Simulation summary

Within HSE06 ΔSCF on r²SCAN+rVV10 geometries, a surface Zn atom (bonded to 3 O, and to C of the adsorbate; 0.9 Å below the adsorbate-free surface's top heavy atom) beside intact adsorbed GaEt3 on bare amorphous InGaZnO4 (coverage 0.86 per nm²) (remark: its lab check passed, but had no case like this; one small patch, and a learned potential made the glass; partly dissociated, with a bond stretched by over 18%; at best metastable, as a reacted form is lower) is found to have a ΔEB(Zn 2p3/2) relative to the substrate line of 0.46 eV.

A surface Zn atom (bonded to 3 O, and to Br of the adsorbate; 1.4 Å below the adsorbate-free surface's top heavy atom; one of 2 alike) beside reacted HBr (split into Br (on Zn) and H (on O)) on hydroxylated wurtzite ZnO(0001) with a bridging OH density of 5.6 × 10¹⁴ cm⁻² (0.92 nm⁻² coverage) was studied in r²SCAN ΔSCF on r²SCAN+rVV10 geometries (remark: its lab check passed, but had no case like this; the slab has an unscreened polarization field; the slab's own field lowers the top's lines by roughly 0.2 eV against the substrate's; other products may be lower), where its ΔEB(Zn 2p3/2) relative to the substrate line equals 0.50 eV and its Zn 2p3/2 BE shift from the substrate line (initial-state part only) equals 0.48 eV.